Computed values

Calculations on Ca$_{4}$InO$_{5}$ (I4/m, #87) with DFT-r2SCAN yield a shortest Ca–O bond length of 2.37 angstrom and a shortest In–O bond length of 2.39 angstrom.